First-principles data

Calculations on GaN in the B4 (wurtzite) structure ((0001) film, +3% epitaxial strain) with r2SCAN+rVV10 (remark: not checked against measurements) yield a static dielectric constant in the c-plane, strain-clamped of 10.59 and a clamped static relative permittivity along the c axis of 10.91.

With r2SCAN+rVV10, we obtain for wurtzite GaN with Mg on 16.7% of the cation sites and Zr on 16.7% of the cation sites ((0001) film at +2% biaxial strain, one quasi-random Ga32Mg8Zr8N48 cell) (remark: not checked against measurements) a static dielectric constant in the c-plane, strain-clamped of 11.22 and a clamped static relative permittivity along the c axis of 14.97.

Calculations on w-AlN with 16.7% B on the cation sublattice, ordered as complete columns parallel to c (supercell of Al₄₀B₈N₄₈, σij = 0 for all components) with GGA-PBEsol yield a static dielectric constant in the c-plane, strain-clamped of 8.81 and a clamped static relative permittivity along the c axis of 10.30.

Calculations on wurtzite AlN with Be on 6.25% of the cation sites and compensating vacancies on 2.08% of the N sites (stress-free, one quasi-random Al45Be3N47 cell) with HSE yield a static dielectric constant in the c-plane, strain-clamped of 7.91 and a clamped static relative permittivity along the c axis of 9.27.

With r²SCAN, we obtain for gadolinium-doped wurtzite AlN (16.7% of cation sites) ((0001)-oriented film at -3% biaxial strain, single Al₄₀Gd₈N₄₈ special quasirandom structure) (remark: not checked against measurements) a static dielectric constant in the c-plane, strain-clamped of 9.19 and a clamped static relative permittivity along the c axis of 10.83.

Calculations on strontium-doped wurtzite Zn₀.₆₇Mg₀.₃₃O (8.33% of cation sites) (0 GPa, Zn₂₈Mg₁₆Sr₄O₄₈ quasirandom supercell, single configuration) with LDA (remark: not checked against measurements) yield a static dielectric constant in the c-plane, strain-clamped of 7.86 and a clamped static relative permittivity along the c axis of 9.07.

With r²SCAN, we obtain for gallium-doped wurtzite Al₀.₈₃Sc₀.₁₇N (50% of cation sites) (0 GPa, Ga₂₄Al₁₆Sc₈N₄₈ quasirandom supercell, single configuration) a static dielectric constant in the c-plane, strain-clamped of 9.57 and a clamped static relative permittivity along the c axis of 11.28.

With GGA-PBEsol, we obtain for wurtzite-type GaN with magnesium substituted on 25% and zirconium on 25% of the cation sites (0 GPa, Ga₂₄Mg₁₂Zr₁₂N₄₈ quasirandom supercell, single configuration) (remark: not checked against measurements) a static dielectric constant in the c-plane, strain-clamped of 11.68 and a clamped static relative permittivity along the c axis of 16.78.